First-principles data

crystal  theory  remark  result
Ti adatom at a close-packed Cu(100) step  transition-state theory on PBEsol with r2SCAN+rVV10's prefactor  the same calculation in r2SCAN+rVV10 missed its lab check on barriers  k_terrace per path for hopping (T = 25 °C) 1300 s⁻¹; k_terrace per path for hopping (T = 100 °C) 100000 s⁻¹; k_terrace per path for hopping (T = 250 °C) 1.5e+07 s⁻¹; k_terrace per path for hopping (T = 400 °C) 2.3e+08 s⁻¹
Rh/Rh(111), single adatom at an A-type step with alternating Rh and Zn edge atoms  transition-state theory on r2SCAN+rVV10 with PBEsol's prefactor  this method missed its lab check on barriers; the slab's magnetism may be an artefact; the added element's arrangement is assumed  k_terrace per path for hopping (T = 25 °C) 6.6e+09 s⁻¹; k_terrace per path for hopping (T = 100 °C) 2.1e+10 s⁻¹; k_terrace per path for hopping (T = 250 °C) 7.7e+10 s⁻¹